| Formula | Space group | System | Functional | Result |
|---|---|---|---|---|
| Hf2Ge | I4/mcm | - | HSEsol | electronic DOS in a window of about ±0.4 eV centered on the Fermi energy 0.290 states/eV per atom |
| Mg3AuAg2 | - | (101) film, about 9 Å thick ({310} on the underlying cubic axes), with Li for the outermost Ag | DFT-r2SCAN | workfunction 3.06 eV |